Relaxed structures from a DFT study of SiH3 adsorbed on Si-terminated PtSi(011) (axes b < a < c) precovered with 17.7 Pt per nm²

They can include metastable forms and reference structures, such as a clean host or a free molecule. Learned potentials proposed many of the starting structures, and made any amorphous part.

A slab (H3Pt76Si49), relaxed in rev-vdW-DF2 with the first 48 atoms held:
128
Lattice="13.2958 0 0 -5.9615 11.8844 0 0 0 27.5" pbc="T T F"
Si 6.135 1.099 6
Si 12.101 1.52 6
Si 1.321 4.07 6
Si 7.286 4.491 6
Si -3.494 7.041 6
Si 2.472 7.462 6
Si 4.988 10.012 6
Si -2.342 10.433 6
Pt 3.877 0.831 6.859
Pt 8.06 2.352 6.859
Pt -0.938 3.802 6.859
Pt 3.245 5.323 6.859
Pt 7.544 6.773 6.859
Pt -1.569 8.294 6.859
Pt 2.729 9.744 6.859
Pt 6.912 11.265 6.859
Pt 10.164 0.376 7.21
Pt 1.167 1.826 7.21
Pt 5.35 3.347 7.21
Pt 9.648 4.797 7.21
Pt 0.535 6.318 7.21
Pt 4.834 7.768 7.21
Pt -4.279 9.289 7.21
Pt 0.019 10.739 7.21
Si 7.906 0.108 8.069
Si 10.422 2.658 8.069
Si 3.091 3.079 8.069
Si 5.607 5.629 8.069
Si -1.723 6.051 8.069
Si 0.793 8.601 8.069
Si 6.758 9.022 8.069
Si -4.021 11.572 8.069
Si 4.608 0.151 9.099
Si 7.124 2.701 9.099
Si -0.206 3.122 9.099
Si 2.31 5.672 9.099
Si 8.275 6.093 9.099
Si -2.505 8.643 9.099
Si 3.461 9.065 9.099
Si 5.977 11.615 9.099
Pt 0.567 0.984 9.958
Pt 4.866 2.433 9.958
Pt 9.049 3.955 9.958
Pt 0.051 5.405 9.958
Pt 4.234 6.926 9.958
Pt 8.533 8.376 9.958
Pt -0.58 9.897 9.958
Pt 3.719 11.347 9.958
Pt 11.145 1.949 10.241
Pt 2.161 3.438 10.229
Pt 1.522 7.893 10.247
Pt 5.834 9.368 10.236
Pt 6.945 0.462 10.263
Pt 6.348 4.944 10.305
Pt -2.688 6.402 10.258
Pt -3.286 10.881 10.287
Si 2.923 1.28 11.134
Si 8.871 1.707 11.14
Si -1.954 4.259 11.082
Si -0.751 7.634 11.128
Si 1.726 10.203 11.079
Si 4.117 4.628 11.2
Si 6.593 7.21 11.197
Si 7.788 10.56 11.203
Si 5.552 1.689 12.24
Si 0.785 4.644 12.206
Si 4.459 10.588 12.213
Si -0.439 1.192 12.327
Si 8.028 4.266 12.307
Si 3.236 7.161 12.31
Si 9.175 7.612 12.27
Si -1.584 10.194 12.264
Pt 1.534 2.425 12.767
Pt 5.21 8.39 12.805
Pt 10.453 1.033 12.904
Pt 0.821 6.986 12.911
Pt 10.048 5.436 12.994
Pt 0.437 11.382 12.995
Pt -1.183 3.456 13.128
Pt 5.683 3.951 13.136
Pt 2.482 9.418 13.142
Pt -3.927 9.899 13.127
Pt 3.037 4.986 13.245
Pt 3.666 0.503 13.263
Pt 7.824 2.014 13.281
Pt -1.814 7.951 13.255
Pt 6.728 10.897 13.268
Pt 7.278 6.449 13.385
Si -0.99 5.777 14.248
Si 0.175 9.21 14.205
Si 9.851 3.216 14.26
Si 2.702 11.717 14.291
Si 4.383 2.444 14.67
Si 8.013 8.465 14.654
Pt 0.154 1.317 14.864
Si 5.406 5.659 14.912
Pt 3.682 7.395 14.887
Si -3.988 11.713 14.896
Pt 2.225 3.229 15.295
Pt 1.505 5.851 15.411
Pt 5.844 9.187 15.361
Pt 5.183 11.782 15.362
Pt 6.37 1.787 15.845
Pt -0.321 4.037 15.762
Pt -3.275 7.731 15.774
Pt 10.463 5.084 15.92
Pt 3.317 9.989 15.867
Pt 0.792 11.044 15.927
Pt 4.25 0.119 16.084
Pt 8.026 5.994 16.123
Pt 1.29 8.354 16.079
Pt 11.008 2.371 16.169
Pt 8.506 3.353 16.217
Pt -1.19 9.346 16.154
Pt 8.833 0.745 16.431
Pt -0.798 6.718 16.382
Pt 3.674 5.179 16.612
Pt -3.602 10.24 16.642
Pt 6.134 4.276 16.707
Pt 5.635 6.971 16.884
Pt 7.193 11.07 16.859
Pt 4.114 2.608 17.096
Pt 7.779 8.486 17.087
Pt 1.933 1.076 17.238
H 12.041 2.225 17.808
H 1.261 2.291 18.119
Si -0.249 1.069 18.155
H 12.834 0.868 19.624

A slab (H3Pt76Si49), relaxed in rev-vdW-DF2 with the first 48 atoms held:
128
Lattice="13.2958 0 0 -5.9615 11.8844 0 0 0 27.5" pbc="T T F"
Si 6.135 1.099 6
Si 12.101 1.52 6
Si 1.321 4.07 6
Si 7.286 4.491 6
Si -3.494 7.041 6
Si 2.472 7.462 6
Si 4.988 10.012 6
Si -2.342 10.433 6
Pt 3.877 0.831 6.859
Pt 8.06 2.352 6.859
Pt -0.938 3.802 6.859
Pt 3.245 5.323 6.859
Pt 7.544 6.773 6.859
Pt -1.569 8.294 6.859
Pt 2.729 9.744 6.859
Pt 6.912 11.265 6.859
Pt 10.164 0.376 7.21
Pt 1.167 1.826 7.21
Pt 5.35 3.347 7.21
Pt 9.648 4.797 7.21
Pt 0.535 6.318 7.21
Pt 4.834 7.768 7.21
Pt -4.279 9.289 7.21
Pt 0.019 10.739 7.21
Si 7.906 0.108 8.069
Si 10.422 2.658 8.069
Si 3.091 3.079 8.069
Si 5.607 5.629 8.069
Si -1.723 6.051 8.069
Si 0.793 8.601 8.069
Si 6.758 9.022 8.069
Si -4.021 11.572 8.069
Si 4.608 0.151 9.099
Si 7.124 2.701 9.099
Si -0.206 3.122 9.099
Si 2.31 5.672 9.099
Si 8.275 6.093 9.099
Si -2.505 8.643 9.099
Si 3.461 9.065 9.099
Si 5.977 11.615 9.099
Pt 0.567 0.984 9.958
Pt 4.866 2.433 9.958
Pt 9.049 3.955 9.958
Pt 0.051 5.405 9.958
Pt 4.234 6.926 9.958
Pt 8.533 8.376 9.958
Pt -0.58 9.897 9.958
Pt 3.719 11.347 9.958
Pt 11.145 1.949 10.242
Pt 2.161 3.438 10.229
Pt 1.522 7.894 10.247
Pt 5.834 9.368 10.236
Pt 6.945 0.462 10.263
Pt 6.348 4.944 10.304
Pt -2.687 6.402 10.257
Pt -3.287 10.882 10.287
Si 2.924 1.281 11.133
Si 8.87 1.708 11.141
Si -1.955 4.259 11.083
Si -0.752 7.636 11.127
Si 1.725 10.204 11.08
Si 4.117 4.629 11.2
Si 6.593 7.211 11.197
Si 7.787 10.561 11.203
Si 5.551 1.692 12.24
Si 0.784 4.647 12.207
Si 4.456 10.589 12.213
Si -0.443 1.195 12.323
Si 8.029 4.268 12.308
Si 3.232 7.163 12.309
Si 9.173 7.615 12.271
Si -1.584 10.196 12.264
Pt 1.532 2.426 12.765
Pt 5.206 8.392 12.804
Pt 10.452 1.034 12.905
Pt 0.818 6.99 12.908
Pt 10.048 5.439 12.996
Pt 0.436 11.386 12.996
Pt -1.183 3.46 13.131
Pt 5.683 3.953 13.136
Pt 2.48 9.423 13.144
Pt -3.929 9.903 13.125
Pt 3.035 4.988 13.243
Pt 3.664 0.506 13.262
Pt 7.824 2.016 13.282
Pt -1.816 7.954 13.255
Pt 6.725 10.901 13.267
Pt 7.277 6.453 13.386
Si 0.172 9.214 14.206
Si 9.85 3.22 14.261
Si -0.992 5.782 14.252
Si 2.702 11.721 14.295
Si 4.376 2.451 14.667
Si 8.01 8.474 14.652
Pt 0.143 1.324 14.862
Si 5.399 5.667 14.905
Pt 3.673 7.401 14.885
Si -3.996 11.724 14.891
Pt 2.216 3.236 15.292
Pt 1.496 5.857 15.403
Pt 5.839 9.191 15.356
Pt 5.177 11.784 15.363
Pt 6.363 1.789 15.838
Pt -0.328 4.041 15.77
Pt -3.282 7.733 15.773
Pt 10.457 5.086 15.926
Pt 3.311 9.991 15.873
Pt 0.785 11.047 15.929
Pt 4.243 0.122 16.083
Pt 8.021 5.996 16.123
Pt 1.282 8.358 16.082
Pt 11.002 2.373 16.175
Pt 8.498 3.354 16.214
Pt -1.198 9.349 16.152
Pt 8.827 0.747 16.437
Pt -0.804 6.721 16.387
Pt 3.664 5.184 16.609
Pt -3.613 10.243 16.631
Pt 6.125 4.278 16.695
Pt 5.628 6.974 16.878
Pt 7.182 11.072 16.87
Pt 4.105 2.612 17.09
Pt 7.771 8.488 17.084
Pt 1.926 1.077 17.226
H 12.029 2.232 17.815
H 1.222 2.278 18.115
Si -0.259 1.076 18.158
H 12.837 0.88 19.628

A slab (H3Pt76Si49), relaxed in rev-vdW-DF2 with the first 48 atoms held:
128
Lattice="13.2958 0 0 -5.9615 11.8844 0 0 0 27.5" pbc="T T F"
Si 6.135 1.099 6
Si 12.101 1.52 6
Si 1.321 4.07 6
Si 7.286 4.491 6
Si -3.494 7.041 6
Si 2.472 7.462 6
Si 4.988 10.012 6
Si -2.342 10.433 6
Pt 3.877 0.831 6.859
Pt 8.06 2.352 6.859
Pt -0.938 3.802 6.859
Pt 3.245 5.323 6.859
Pt 7.544 6.773 6.859
Pt -1.569 8.294 6.859
Pt 2.729 9.744 6.859
Pt 6.912 11.265 6.859
Pt 10.164 0.376 7.21
Pt 1.167 1.826 7.21
Pt 5.35 3.347 7.21
Pt 9.648 4.797 7.21
Pt 0.535 6.318 7.21
Pt 4.834 7.768 7.21
Pt -4.279 9.289 7.21
Pt 0.019 10.739 7.21
Si 7.906 0.108 8.069
Si 10.422 2.658 8.069
Si 3.091 3.079 8.069
Si 5.607 5.629 8.069
Si -1.723 6.051 8.069
Si 0.793 8.601 8.069
Si 6.758 9.022 8.069
Si -4.021 11.572 8.069
Si 4.608 0.151 9.099
Si 7.124 2.701 9.099
Si -0.206 3.122 9.099
Si 2.31 5.672 9.099
Si 8.275 6.093 9.099
Si -2.505 8.643 9.099
Si 3.461 9.065 9.099
Si 5.977 11.615 9.099
Pt 0.567 0.984 9.958
Pt 4.866 2.433 9.958
Pt 9.049 3.955 9.958
Pt 0.051 5.405 9.958
Pt 4.234 6.926 9.958
Pt 8.533 8.376 9.958
Pt -0.58 9.897 9.958
Pt 3.719 11.347 9.958
Pt 11.152 1.963 10.22
Pt 2.159 3.429 10.223
Pt 5.825 9.374 10.221
Pt 6.941 0.45 10.258
Pt 6.348 4.941 10.303
Pt -2.688 6.398 10.262
Pt 1.525 7.915 10.26
Pt -3.277 10.882 10.298
Si 8.857 1.709 11.125
Si -1.944 4.261 11.085
Si -0.758 7.641 11.131
Si 1.744 10.21 11.123
Si 2.928 1.269 11.183
Si 4.112 4.624 11.182
Si 6.592 7.213 11.184
Si 7.786 10.56 11.172
Si 5.505 1.643 12.249
Si 0.797 4.671 12.216
Si 4.456 10.631 12.249
Si -0.44 1.203 12.301
Si 8.018 4.247 12.293
Si 3.214 7.173 12.31
Si 9.172 7.583 12.256
Si -1.601 10.18 12.287
Pt 10.475 1.131 12.833
Pt 1.526 2.444 12.768
Pt 5.186 8.389 12.763
Pt 0.838 7.027 12.896
Pt 10.024 5.417 12.998
Pt 0.399 11.36 12.964
Pt 5.688 3.914 13.119
Pt -3.924 9.848 13.113
Pt -1.174 3.525 13.155
Pt 3.071 4.979 13.246
Pt 2.511 9.472 13.234
Pt 6.758 10.887 13.242
Pt 7.814 1.988 13.29
Pt -1.812 7.921 13.274
Pt 3.593 0.473 13.361
Pt 7.261 6.421 13.364
Si 9.812 3.233 14.245
Si 0.19 9.163 14.236
Si -0.975 5.779 14.309
Si 2.738 11.793 14.374
Si 4.379 2.422 14.653
Si 8.056 8.367 14.668
Pt -0.02 1.44 14.841
Si -4.275 11.595 14.838
Si 5.392 5.64 14.883
Pt 3.663 7.397 14.876
Pt 5.066 11.718 15.224
Pt 2.19 3.223 15.301
Pt 1.476 5.8 15.343
Pt 5.874 9.143 15.268
Pt 6.428 1.77 15.772
Pt -3.217 7.703 15.797
Pt 0.879 10.998 15.828
Pt -0.337 4 15.867
Pt 10.48 5.057 15.958
Pt 4.403 0.048 16.104
Pt 10.976 2.325 16.092
Pt 8.048 5.999 16.129
Pt 1.327 8.27 16.129
Pt 3.396 9.845 16.143
Pt 8.53 3.327 16.236
Pt -1.112 9.287 16.223
Pt -0.769 6.664 16.473
Pt 7.303 11.122 16.549
Pt 3.683 5.163 16.575
Pt -3.496 10.22 16.609
Pt 8.88 0.681 16.696
Pt 6.156 4.263 16.669
Pt 1.991 1.006 16.812
Pt 5.653 6.963 16.849
Pt 4.141 2.571 17.019
Pt 7.797 8.535 17.043
Si 3.482 10.88 18.283
H 8.919 0.62 18.491
H 4.848 10.903 18.883
H 2.513 10.197 19.188
